DFT results

We ran r2SCAN+rVV10 on a nanosheet of NiMn2O8 (space group P-3, #147) (1-layer) and found that its calculated Eg is 1.12 eV. We ran LDA on the (100) TiCs2ClBr5 surface (space group I4mm, #107) (slab thickness = 11.2 Å) (remark: doubtful: it includes the strain energy of another functional's geometry) and found that its surface formation energy is 0.14 J/m². We ran LC-ωPBE on Sn2Pb2SSe3 (space group P4mm, #99) and found that its calculated maximum gap around the Fermi energy is 3.855 eV and its calculated HOMO-LUMO gap is 3.855 eV. We ran LDA on Sr2NaKBr6 (space group R3, #146) and found that its electron effective mass is 0.33 m_0.